Simulation summary

formula  case  functional  remark  result
amorphous indium-gallium oxide (3:1 In:Ga)  O atom (bonded to 3 In and 1 Ga; 3.75 Å from the defect) at interstitial H (charge -1; as H on metal; nearest metals In at 1.8 Å, In at 2.1 Å, In at 3.1 Å, In at 3.5 Å and In at 3.7 Å)  HSE06 on r²SCAN geometries  such values missed their lab check; a learned potential made the glass; usually not the lowest form at this charge  quadrupole coupling C_Q of ¹⁷O 1.22 MHz
clean (101̄0) surface of AlN  F atom (bonded to Al of the surface) of reacted SiF4 (split into F3Si (on Al and N) and F (on Al)), adsorption density 1.08 nm⁻²  PBEsol ΔSCF on r²SCAN+rVV10 geometries  its lab check passed, but had no case like this; other products may be lower  core-level F 1s binding energy (from the vacuum level of the adsorbate-free surface, calibrated to one measured line) 689.98 eV
Ca-doped tetragonal (P42/nmc) Hf₀.₅Zr₀.₅O₂ with Ca on 6.25% of cation sites and compensating vacancies on 3.12% of O sites  polar-phase (001) in-plane lattice, ε_∥ = 0%, this phase in its lowest-energy epitaxial orientation, single quasirandom Hf₁₅Zr₁₅Ca₂O₆₂ supercell  DFT-LDA  not checked against measurements; the tetragonal cell is distorted, and is tetragonal only on average  shortest edge of the pseudocubic cell 5.002 Å; middle edge of the pseudocubic cell 5.037 Å; longest edge of the pseudocubic cell 5.201 Å
SiO₂/Si(110)  Si atom (bonded to 4 Si at 2.35 to 2.37 Å; 3.3 Å from the defect's centre; 4.6 Å into the Si from the interface) at interstitial H (charge +1; 1.4 Å into the Si from the interface) in a stack  r²SCAN ΔSCF on HSE06 geometries  atoms' shifts narrowly missed their lab check; one small model of the interface; the frozen core made Si's shifts 12% too large in test molecules  core-level Si 2p binding-energy shift (relative to the mean line inside the Si without the defect) 0.56 eV
InGaZnO₄ quenched into the amorphous state at 3 K ps⁻¹  Zn atom (with a share of the trapped electrons; neighbours O at 2.08, 2.09 and 2.12 Å; nearest metal Ga at 2.38 Å; 4.52 Å from the defect) at interstitial H (charge -1; as a hydroxyl; nearest metals Zn at 2.5 Å, Ga at 2.7 Å, Ga at 2.8 Å, Zn at 2.8 Å and In at 2.9 Å)  HSE06 on r²SCAN geometries  such values missed their lab check; a learned potential made the glass; metals trap two of the electrons, and in HSE06 such forms are almost never as stable as charge +1  quadrupole coupling C_Q of ⁶⁷Zn -21.1 MHz; field-gradient asymmetry η 0.77
H/Ru(0001) (1 ML, fcc hollow)  Ta atom (in C10H31N5Ta, which has no bond to the surface; bonded to 5 N) of reacted Ta(NMe2)5 (turned into C10H31N5Ta (with H from the slab, with no bond to the surface)), adsorption density 0.99 nm⁻²  RPBE ΔSCF on r²SCAN+rVV10 geometries  its lab check passed, but had no case like this; its calibration, in a metal, may not carry over; other products may be lower; the hole is probably overscreened in this small cell; a charge-transfer final state, so the main line may lie higher; less sure for a transition metal in a compound  core-level Ta 4f7/2 binding energy (from the Fermi level, calibrated to one measured line) 24.81 eV
amorphous HfO₂ surface bearing 6.7 OH groups per nm²  ethanethiol adsorbed, 1.19 nm² supercell, gas pressure 10 Pa  transition-state theory on HSE06-D3(BJ)//r²SCAN+rVV10  not checked against measurements; one patch of a glass that a learned potential made  log10 of the equilibrium fractional coverage by the intact molecule, ignoring reactions (250 °C) -3.3
CuAu-ordered GaAlAs₂  W(Ga) center, alloy with an ordered atomic arrangement  r2SCAN meta-GGA  -  distance from the W atom to its nearest neighbour, As (charge +1) 2.47 Å; displacement of the W atom from the lattice site (charge +1) 0.03 Å